Computed values

| crystal | system | method | remark | result |
|---|---|---|---|---|
| splitting of surface-bound C2H6 into 2 surface-bound CH3 fragments on aluminum-terminated RuAl(100) | - | RPBE//rev-vdW-DF2 | not checked against measurements | reaction energy E_rxn, non-interacting separate adsorbates -0.23 eV |
| a-Al2O3 (7.2 OH/nm²) | reaction [C2H3O2]* + AlMe3 → Me* + [C2H3O2]AlMe2* (AlMe3 = trimethylaluminium) at a full inhibitor layer of acetic acid (bound by AcOH + OH* → C2H3O2* + H2O; 5.4 per nm²), 1.11 nm² supercell | HSE06-D3(BJ)//r2SCAN+rVV10 | not checked against measurements; one patch of a glass that a learned potential made; the reference layer relaxed to a lower form; the slab has a lower form | ΔE_rxn (separated reactants → adsorbed products) 0.28 eV |
| pristine W(110) | reaction C6H6 → C6H5* + H* (by C-H scission), 1.13 nm² supercell | r2SCAN+rVV10 | not checked against measurements | ΔE_rxn (separated reactants → adsorbed products) -3.08 eV |
| surface reaction SiHF3_ads → SiF3_ads + H_ads on NiSi(111), Ni/Si termination | - | r2SCAN+rVV10//rev-vdW-DF2 | not checked against measurements | reaction energy E_rxn, non-interacting separate adsorbates -1.34 eV |
| clean (001) surface of C54-TiSi2 | reaction Mo(CO)6 → Mo(CO)5* + CO* (with further changes of bonds), 1.57 nm² supercell | r2SCAN+rVV10 | not checked against measurements; other bonds change too; the slab has a lower form | ΔE_rxn (separated reactants → adsorbed products) -3.61 eV |
| CH2CHCHCH2* → CH2CHCHCH* + H* on the Si-terminated tetragonal MoSi2(112) surface | - | optB88-vdW//rev-vdW-DF2 | not checked against measurements | reaction energy E_rxn, non-interacting separate adsorbates 0.27 eV |
| a-SiO2 (4.1 OH/nm²) | reaction O-H* + TiCl4 → O-TiCl3* + HCl at a full inhibitor layer of bis(dimethylamino)dimethylsilane (bound by SiMe2(NMe2)2 + H* → SiC4H12N* + C2H7N; 2.1 per nm²), less one molecule per cell,, 1.45 nm² supercell | optB88-vdW//r2SCAN+rVV10 | not checked against measurements; one patch of a glass that a learned potential made; the reference layer relaxed to a lower form; the slab has a lower form | ΔE_rxn (separated reactants → adsorbed products) -0.19 eV; reaction energy to the fully separated products, referenced to the separated reactants 0.10 eV |
| loss of CH3 from Al(N(CH3)2)(CH3)* to give Al(N(CH3)2)* and CH3* on the Al-terminated (110) surface of Al3Ta | - | optB88-vdW//rev-vdW-DF2 | this method puts whole depositions too far uphill | reaction energy E_rxn, non-interacting separate adsorbates 0.82 eV |
| the reaction SiH3I* → SiH2I* + H* on Si-terminated TiSi(210) (axes b < c < a) | - | RPBE//rev-vdW-DF2 | not checked against measurements | reaction energy E_rxn, non-interacting separate adsorbates 0.06 eV |
| reaction Ta((CH3)3CN)(CH3NCH2)(N(CH3)2)2* → Ta((CH3)3CN)(N(CH3)2)2* + CH3NCH2* on N-terminated ε-TaN(10-11) | - | RPBE//rev-vdW-DF2 | this method puts whole depositions too far uphill | reaction energy E_rxn, non-interacting separate adsorbates -1.80 eV |
| surface reaction Ti(N(CH3)2)2Cl2(ads) + AlI2(ads) → Ti(N(CH3)2)2Cl(ads) + AlClI2(ads) on aluminum-terminated Al3Ti(110) | - | RPBE//rev-vdW-DF2 | this method puts whole depositions too far uphill | reaction energy E_rxn, non-interacting separate adsorbates -0.17 eV |
| surface reaction WOCl4* + H* → WOCl3* + HCl* on the Si-terminated (112) surface of tetragonal WSi2 | - | optB88-vdW//rev-vdW-DF2 | this method puts whole depositions too far uphill; the surface itself rearranges | reaction energy E_rxn, non-interacting separate adsorbates 0.78 eV |
| reaction CF3C(O)2CHC(CF3)O* → hfac* + O* on Cu(111) | hfac: hexafluoroacetylacetonate | optB88-vdW//rev-vdW-DF2 | not checked against measurements | reaction energy E_rxn, non-interacting separate adsorbates 0.09 eV |
| surface reaction C5H5* → cyclo[CCHCHCHCH]* + H* over Ir(211) | - | optB88-vdW//rev-vdW-DF2 | not checked against measurements | reaction energy E_rxn, non-interacting separate adsorbates 0.25 eV |
| the reaction SiI3N(C(CH3)(NCH(CH3)2))(CH(CH3)2)* → iPr-amd* + SiI3* on Si-terminated CoSi2(111) | iPr-amd: N,N'-diisopropylacetamidinate | rev-vdW-DF2 | not checked against measurements; a lower, chelated state may have been missed | reaction energy E_rxn, non-interacting separate adsorbates -1.99 eV |
| surface step N(CH3)3* + O* → CH3N(CH2)CH3* + OH* on the (0001) face of ruthenium | - | RPBE//rev-vdW-DF2 | not checked against measurements | reaction energy E_rxn, non-interacting separate adsorbates 0.52 eV |
| *CH3CH2CH2C → *CH3CH2CHC + *H on Mo3Si(110) (Si-terminated) | - | r2SCAN+rVV10//rev-vdW-DF2 | not checked against measurements | reaction energy E_rxn, non-interacting separate adsorbates 0.18 eV |
| the reaction CH3CHCH2* → CH3CHCH* + H* on Ni-terminated δ-Ni2Si(100) (axes b < a < c) | - | RPBE//rev-vdW-DF2 | not checked against measurements | reaction energy E_rxn, non-interacting separate adsorbates 0.51 eV |
| surface reaction SiI4_ads → SiI3_ads + I_ads on CoSi(100), Co/Si termination | - | rev-vdW-DF2 | not checked against measurements; an adsorbate has partly split | reaction energy E_rxn, non-interacting separate adsorbates -0.12 eV |
| CH3C* → CH2C* + H* on Rh(111) | - | RPBE//rev-vdW-DF2 | not checked against measurements | reaction energy E_rxn, non-interacting separate adsorbates 0.42 eV |
| bilayer-stepped 4H-SiC(0001), otherwise H-saturated | reaction SiH2(g) → SiH2* (addition to dangling bonds; one Si atom bonds to the bare site) at a bare C atom at a step's edge, H adsorbed on a neighbouring C atom, 2.62 nm² slab cell | ωB97M-V//r2SCAN+rVV10 | not checked against measurements; a structure isn't fully relaxed | reaction energy relative to the separated reactants -3.02 eV |
| amorphous Si3N4 with 4.3 NH2 and 4.3 NH per nm² | reaction [C5H7O2]* + Mo(PhEt)2 → [C5H7O2]Mo(PhEt)* + PhEt (Mo(PhEt)2 = bis(ethylbenzene)molybdenum) at a full inhibitor layer of acetylacetone (enol) (bound by Hacac + NH2* → C5H7O2* + NH3; 3.4 per nm²), less one molecule per cell,, 1.16 nm² cell | HSE06-D3(BJ)//r2SCAN+rVV10 | not checked against measurements; its edge-sharing tetrahedra may be unusually reactive; one patch of a glass that a learned potential made; the slab has a lower form | reaction energy to the fully separated products, referenced to the separated reactants 0.54 eV |
| reaction Mo(CH3)Cp2Cl* → MoCp2Cl* + CH3* on Mo(110) | - | r2SCAN+rVV10//rev-vdW-DF2 | this method puts whole depositions too far uphill | reaction energy E_rxn, non-interacting separate adsorbates -0.39 eV |
| reaction chain-C6* → 2 CCC* on Si-terminated MnP-type RhSi(011) (axes b < a < c) | chain-C6: a chain of bare carbon atoms | r2SCAN+rVV10//rev-vdW-DF2 | not checked against measurements | reaction energy E_rxn, non-interacting separate adsorbates 1.02 eV |
| CaMgSi2O6 in the amorphous state | reaction Si-O + H2O → Si-OH + H-O of one molecule with one Si-O bond, single typical site, bond length 1.62 Å, target Si coordination: 4 O, leaving O coordination: 1 Si and 2 Ca, angles to the bond at O: 94°, 108° | r2SCAN+rVV10 | this method missed its lab check on reaction energies; a learned potential made the glass; other bonds change too; the search is unsure in glasses with a metal | energy of reaction from the separated gas molecule and glass, negative when energetically favored -0.19 eV |
| amorphous MgSiO3 | reaction Si-O + H2O → Si-OH + H-O of one molecule with one Si-O bond, at one 1.6 Å bond picked for a low transition state, with the attacked Si bonded to 4 O, and the leaving O to 1 Si and 3 Mg at angles of 116°, 118° and 139° to the bond | PBE0-D3(BJ) on r2SCAN+rVV10 geometries | the same calculation in r2SCAN+rVV10 missed its lab check on reaction energies; a learned potential made the glass; other bonds change too; the search is unsure in glasses with a metal; the attacked bond doesn't fully break; counted from a lower form of the glass | energy of reaction from the separated gas molecule and glass, negative when energetically favored -0.15 eV |
| a-SiOC (9 at.% C, H-free, Si42C10O64 supercell) | reaction Si-O + NH3 → Si-NH2 + H-O of one molecule with one Si-O bond, for one representative 1.66 Å Si–O bond, attacked Si coordinated by 3 O and 1 C, leaving O by 2 Si, Si–O–Si angle 129° | rev-vdW-DF2 on r2SCAN+rVV10 geometries | the same calculation in r2SCAN+rVV10 missed its lab check on reaction energies; the glass is a bond-switching model | energy of reaction from the separated gas molecule and glass, negative when energetically favored 1.11 eV |
| reaction cod* → cyclo[CH2CH2CHCHCH2CHCHCH]* + H* on Al-terminated θ-CuAl2(001) | cod: 1,5-cyclooctadiene | r2SCAN+rVV10//rev-vdW-DF2 | not checked against measurements | reaction energy E_rxn, non-interacting separate adsorbates 0.37 eV |
| otherwise clean Si(001)-2×1 | reaction Cl* + H* → HCl(g) (recombinative desorption) at neighbouring atoms of two dimers in one row (Si-Cl and Si-H), 2.36 nm² cell | r2SCAN+rVV10 | not checked against measurements | energy of reaction to the separated products 2.80 eV |
| AlH(N(CH3)3)* → AlH* + N(CH3)3* on Al/Rh-terminated RhAl(110) | - | RPBE//rev-vdW-DF2 | this method puts whole depositions too far uphill | reaction energy E_rxn, non-interacting separate adsorbates 0.44 eV |
| reaction TiCpCl3* → TiCl3* + (Cp)* on Al-terminated γ-TiAl(110) | - | rev-vdW-DF2 | this method puts whole depositions too far uphill | reaction energy E_rxn, non-interacting separate adsorbates -0.34 eV |
| bond scission of adsorbed CHNH that gives CH* and NH* on the Si-terminated (10-12) surface of TaSi2 | - | optB88-vdW//rev-vdW-DF2 | not checked against measurements; the surface itself rearranges | reaction energy E_rxn, non-interacting separate adsorbates -1.36 eV |